Formula & Symmetry & System & Functional & Remark & Result \\
\hline
NaGaTe₂ & #140 & - & DD-RSH-CAM with spin-orbit coupling & - & theoretical DD-RSH-CAM minimum direct gap minus fundamental gap 0.26 eV \\
Fe₆Ge₅ & #12 & (201) face & r2SCAN meta-GGA & - & surface formation energy 1.28 J/m² \\
Na₂Ti₂As₂O & #139 & - & r2SCAN meta-GGA & - & E_form -1.44 eV atom⁻¹ \\
LiMnVO₄ & #63 & temperature: 300, mass of: Li, mass: 63.5 & Boltzmann equation in PET-OMat, on a structure that the potential relaxed and DFT didn't, with Li's mass set to 63.5 & - & average lattice thermal conductivity at 300 K from the Boltzmann transport equation (machine-learned potential, mass of one element changed) 2.73 W/(m·K); lattice thermal conductivity along the most conductive direction at 300 K from the Boltzmann transport equation (machine-learned potential, atomic mass of one element changed) 3.10 W/(m·K); lattice thermal conductivity along the least conductive direction at 300 K (BTE, machine-learned potential, atomic mass of one element changed) 2.09 W/(m·K); lattice thermal conductivity anisotropy ratio κ_max/κ_min at 300 K (BTE, machine-learned potential, one element's mass changed) 1.48; average κL at 300 K without isotope scattering (MLIP, BTE, one element's mass altered) 2.77 W/(m·K); average phonon linewidth-to-frequency ratio at 300 K from the Boltzmann transport equation using a machine-learned potential with the mass of one element altered 5.12 % \\
Ga₂Sb₂C₄N₂H₁₆S₇ & #15 & - & HSE06 hybrid DFT & - & theoretical Eg (direct) 3.65 eV \\
TlAg(SeO₄)₂ & #12 & - & HSE06 hybrid DFT & - & static k value 10.8 \\
Sr₂AlNbO₆ & #225 & - & r2SCAN meta-GGA & - & shear elastic modulus 117 GPa; Young's modulus E 290 GPa \\
Ba2OTe & P4/nmm & - & HSE06 with spin-orbit coupling where it matters, averaged at 300 K, over all directions & - & avg. mh* at the HSE06 level 0.82 m_0 \\
CsCeSiSe₄ & #19 & - & r2SCAN meta-GGA & - & absorption length at 30.4 nm (TDDFT) 102.9 nm; absorption length at 58.4 nm (TDDFT) 16.2 nm; reflectivity at 30.4 nm (TDDFT) 0.31 %; reflectivity at 58.4 nm (TDDFT) 4.89 % \\
Co₂Si₃ & #164 & - & r2SCAN meta-GGA & - & E_form -0.37 eV atom⁻¹ \\
FeTi₂O₂(PO₄)₂ & #14 & - & r2SCAN+U & the magnetic order is undecided & net spin moment 0.27 μB per atom \\
La₄ZrN₅ & #79 & - & r2SCAN meta-GGA & - & E_form -1.60 eV atom⁻¹ \\
CsCu5S3 & Pmma & - & r2SCAN meta-GGA & - & bulk elastic modulus 41 GPa \\
CdAlON & #26 & - & r2SCAN meta-GGA & - & bulk elastic modulus 152 GPa \\
In₂TeSe & #160 & - & HSEsol & - & net spin moment 0.00 μB per atom \\
Y₅BiTe₄ & #71 & - & r2SCAN+rVV10 & - & mass density 6.58 g/cm³; energy above the convex hull of competing phases 23 meV per atom; E_coh per atom 4.90 eV atom⁻¹; Fermi-level density of states 0.52 per eV per atom \\
chalcopyrite LiInTe₂ & #122 & - & r2SCAN+rVV10 & - & E_form -0.75 eV atom⁻¹ \\
AgNb₂Se₄ & #26 & - & r2SCAN+rVV10 & - & maximum atomic magnetic moment μ_max 0.34 μB; magnetization 0.00 T; min(E_non-FM) − EFM -26 meV per magnetic atom \\
La₃Si₆N₁₁ & #100 & - & r2SCAN meta-GGA & - & mass density 4.87 g/cm³; energy above the convex hull of competing phases -29 meV per atom; E_coh per atom 6.15 eV atom⁻¹ \\
YSc₂N₃ & #164 & - & r2SCAN's bands fitted to HSE06's (with spin-orbit coupling) & - & band gap used in the calculation (HSE06 with spin-orbit coupling) 0.91 eV \\
CaAs2P & P-1 & temperature: 300 & r2SCAN+rVV10 & - & Γ_4ph/Γ_total of heat-carrying phonons at 300 K (r2SCAN, BTE) 11.1 %; phonon mean free path at which the normalized cumulative κL reaches 0.5 (BTE with r2SCAN, T = 300 K) 14.3 nm \\
TaI2Cl2 & Immm & (010) surface & r2SCAN+rVV10 & - & surface formation energy 0.15 J/m² \\
YNi₂B₂C & #139 & - & r2SCAN meta-GGA & - & shear elastic modulus 82 GPa; Young's modulus E 215 GPa \\
Cu2Al2SeS3 & C2 & - & Boltzmann equation in the hybrid HSE06 & - & coherence fraction κC/κL at 300 K (HSE06, BTE) 2.10 %; κL anisotropy (max/min) at 300 K from the HSE06 phonon BTE 1.11; lattice thermal conductivity along the least conductive direction at 300 K (BTE, HSE06) 5.24 W/(m·K); average phonon broadening relative to mode frequency at 300 K from the BTE with the HSE06 hybrid functional 2.61 %; κl,avg (HSE06, T = 300 K) 5.55 W/(m·K) \\